According to ωB97M(2)//ωB97M-V, the gas-phase reaction Al(Me-amd)(CH3)2 → AlH(CH3)2 + CH3NC(CH3)NCH2 (Me-amd: N,N'-dimethylacetamidinate) (remark: the same calculation in ωB97M-V missed its lab check on main-group barriers; the saddle lies below the separated products; a bond opens before this saddle, over an unknown barrier) has an enthalpy barrier at 298 K for one step of 201.9 kJ mol⁻¹. According to ωB97M(2)//PBE0-D3(BJ), the gas-phase reaction P(OtBu)3 + NH3 → P(NH2)(OtBu)2 + tBuOH (remark: not checked against measurements; the barrier from the reactants' complex may be much higher) has a single-step enthalpy of the transition state relative to separated reactants at 298 K of 153.8 kJ mol⁻¹. According to ωB97M-V//PBE0-D3(BJ), the gas-phase reaction GaH2(OiPr) → GaH3 + Me2CO (remark: not checked against measurements; the saddle lies below the separated products) has a one-step enthalpic barrier at 298 K of 109.4 kJ mol⁻¹, a ΔG^‡ for one step at 298 K, 1 bar of 112 kJ mol⁻¹, a ΔG^‡ for one step at 500 K, 1 bar of 114 kJ mol⁻¹ and a ΔG^‡ for one step at 700 K, 1 bar of 115 kJ mol⁻¹. According to CCSD(T)//ωB97X-D3(BJ) (ωB97X-V for some structures), the gas-phase silylation reaction MoOF4 + SiH4 → MoO(SiH3)F3 + HF (remark: not checked against measurements; its basis overbinds saddles with such heavy atoms, so the barrier is probably too low) has an activation enthalpy at 298 K relative to the separated reactants on the singlet surface of 181.4 kJ mol⁻¹.